Calculated properties

MgPtNiAl in F-43m, (110) surface, 12.8 Å film by DFT (r2SCAN) => mean density of states in a window of roughly ±0.2 eV centred on EF 0.491 states/eV per atom
ε-FeSi-type NiSi, point defect Al(Si), 1 in 16 by DFT (r2SCAN) (remark: doubtful: the average over energy may be far from the value at the Fermi level itself, and can even change the other way) => mean density of states in a window of roughly ±0.4 eV centred on EF 0.305 states/eV per atom
La3Fe2Sn7 in P2/m, point defect Ca(La) (next to 4 Fe and 10 Sn), 1 in 6 by DFT (r2SCAN) => mean density of states in a window of roughly ±0.4 eV centred on EF 0.573 states/eV per atom, spin polarization around the Fermi energy -32.78 %, net spin magnetisation per cell 7.88 μB, largest single-site spin moment (m_max) 2.127 μB
La2PdAgGe2 in P-6m2 by SevenNet-l3i5 (machine-learned potential) => K0 73 GPa